Computed values

Compound, Symmetry, System, Method, Remark, Reciprocal of the direction-averaged inverse hole effective mass [m0]
orthorhombic Ba2TiSnO6, "Pmm2, No. 25", "(010) biaxial strain, ε = -0.5%", DFT (PBEsol), doubtful, 1.060